Computed values

GGA-PBEsol run on ordered In0.75Ga0.25N (Pm, monoclinic) finished: calculated gap between the highest occupied and lowest unoccupied levels = 0.000 eV
PBE+D3(BJ) run on ordered Ga0.75In0.25Sb (Cm, monoclinic) finished: calculated gap between the highest occupied and lowest unoccupied levels = 0.000 eV
GGA-PBE run on In2AsSb (P-4m2), neutral As vacancy, 32-atom cell finished: calculated gap between the highest occupied and lowest unoccupied levels = 0.000 eV
PBE+D3(BJ) run on ordered In0.75Ga0.25P0.75Sb0.25 (Pm, monoclinic) finished: calculated gap between the highest occupied and lowest unoccupied levels = 0.000 eV
HSE run on thortveitite (scandium disilicate), Ti incorporated on the Sc sublattice (TiSc), 1/10 substitution finished: calculated gap between the highest occupied and lowest unoccupied levels = 3.337 eV, net μ_spin per cell = 1 μ_B, largest atomic spin magnetic moment = 0.739 μ_B
DFT-LDA run on ordered In0.875Ga0.125Se (Pm, monoclinic) finished: calculated gap between the highest occupied and lowest unoccupied levels = 0.150 eV, calculated largest gap near EF = 0.210 eV
GGA-PBE run on ordered SnS0.5Se0.5 (R-3m, rhombohedral) finished: calculated gap between the highest occupied and lowest unoccupied levels = 0.069 eV, calculated largest gap near EF = 0.254 eV
PBE+D3(BJ) run on ordered MoS0.5Se0.5Te (P3m1, trigonal), Sb incorporated on the Te sublattice (SbTe) (site 2 of 2), dopant: Sb, 25% finished: calculated gap between the highest occupied and lowest unoccupied levels = 0.000 eV
GGA-PBEsol run on alpha-strontium disilicide (remark: doubtful: the k-points may have missed a band edge, or a crossing of bands) finished: calculated gap between the highest occupied and lowest unoccupied levels = 0.067 eV
PBE0 run on rhombohedral aluminum carbide (R-3m, rhombohedral), N incorporated on the C sublattice (NC) (4-fold site), -1.5% (0001) epitaxial strain, dopant fraction 1/12 finished: calculated gap between the highest occupied and lowest unoccupied levels = 0.000 eV
revTPSS run on ordered InSb0.75As0.25 (P-43m, cubic), Sn incorporated on the In sublattice (SnIn), 1/16 substitution finished: calculated gap between the highest occupied and lowest unoccupied levels = 0.000 eV
vdW-DF-cx run on GaAl2B2N5 (R3m, rhombohedral), C incorporated on the N sublattice (CN) (site 3 of 5), dopant: C, 6.67% finished: calculated gap between the highest occupied and lowest unoccupied levels = 0.000 eV
GGA-PBE run on GeSb2Se2Te2, freestanding sheet finished: calculated gap between the highest occupied and lowest unoccupied levels = 0.107 eV
HSEsol run on ordered In0.5Ga0.5As (P3m1, trigonal) finished: calculated gap between the highest occupied and lowest unoccupied levels = 0.188 eV
r²SCAN+D3(BJ) run on ordered GaSe0.75S0.25 (P3m1, trigonal), Si incorporated on the Ga sublattice (SiGa) (site 3 of 4), dopant: Si, 25% finished: calculated gap between the highest occupied and lowest unoccupied levels = 0.000 eV
PBEsol+D3 run on In4Ga12Te4SbSe11 (P3m1, trigonal) finished: calculated gap between the highest occupied and lowest unoccupied levels = 0.000 eV
PBE0@PBE run on Pb3S2Se (I4/mmm, tetragonal), neutral missing Se atom (VSe), 30 atoms/cell finished: calculated gap between the highest occupied and lowest unoccupied levels = 1.113 eV
AM05 run on chalcopyrite copper indium diselenide (I-42d, tetragonal) finished: calculated gap between the highest occupied and lowest unoccupied levels = 0.000 eV
HSE run on Ga2AlN3 (P3m1, trigonal), C incorporated on the N sublattice (CN) (site 1 of 6), dopant: C, 16.7% finished: calculated gap between the highest occupied and lowest unoccupied levels = 0.000 eV
HSE03 run on Li2CuMoWO8 (P1, triclinic), neutral missing Li atom (VLi) (site 1 of 2), 26 atoms/cell finished: calculated gap between the highest occupied and lowest unoccupied levels = 1.098 eV, net μ_spin per cell = 1 μ_B, largest atomic spin magnetic moment = 0.767 μ_B
DFT-LDA run on Cd3Hg2ZnTe6 (P3m1, trigonal), In incorporated on the Hg sublattice (InHg) (site 2 of 2), dopant: In, 25% finished: calculated gap between the highest occupied and lowest unoccupied levels = 0.000 eV
HSE run on ordered In0.5Ga0.5S0.5Se0.5, Ge incorporated on the Ga sublattice (GeGa) in a sheet, 1/9 substitution (remark: doubtful: the step to a band edge, which was taken from another method's bands, may not hold here) finished: calculated gap between the highest occupied and lowest unoccupied levels = 0.317 eV
DFT-LDA run on K2Ga3 (I4/mmm, tetragonal), neutral missing Ga atom (VGa) (5-fold site), 30 atoms/cell finished: calculated gap between the highest occupied and lowest unoccupied levels = 0.000 eV
HSE03 run on K2PdBr4 (P4/mmm) finished: calculated gap between the highest occupied and lowest unoccupied levels = 2.350 eV
GGA-PBE run on In3P2As (P3m1), Zn substituting for In (next to 1 As and 3 P), 16.7% Zn finished: calculated gap between the highest occupied and lowest unoccupied levels = 0.000 eV
SCAN run on ordered Ge0.5Si0.5O2 (C222_1, orthorhombic), F incorporated on the O sublattice (FO) (site 2 of 2), 1/16 substitution finished: calculated gap between the highest occupied and lowest unoccupied levels = 1.539 eV
GGA-PBEsol run on Rb2MnF4 (Fmmm), Au substituting for Mn, 1 in 4 finished: calculated gap between the highest occupied and lowest unoccupied levels = 0.000 eV
PBE+D3(BJ) run on Li2Be2GeS (P4mm), neutral Ge vacancy, 24-atom cell (remark: doubtful: the moment doesn't fit the electron count, so bands are partly filled on this k-mesh) finished: calculated gap between the highest occupied and lowest unoccupied levels = 0.000 eV
GGA-PBEsol run on ordered GaP0.5Sb0.5 (P-4m2, tetragonal), neutral missing Sb atom (VSb), biaxial ε∥ = +1% on (001), 32 atoms/cell finished: calculated gap between the highest occupied and lowest unoccupied levels = 0.000 eV
GGA-PBE run on ordered Ge0.125Si0.875C (P3m1, trigonal), P incorporated on the Si sublattice (PSi) (site 7 of 7), dopant: P, 4.76% finished: calculated gap between the highest occupied and lowest unoccupied levels = 0.000 eV
GGA-PBEsol run on Mg3SSe2 (P-3m1), Al substituting for Mg (next to 6 Se), 16.7% Al finished: calculated gap between the highest occupied and lowest unoccupied levels = 0.000 eV
LAK run on ordered W0.5Mo0.5S1.5Te0.5 (P3m1, trigonal), neutral missing S atom (VS) (site 6 of 6), 48 atoms/cell finished: calculated gap between the highest occupied and lowest unoccupied levels = 0.000 eV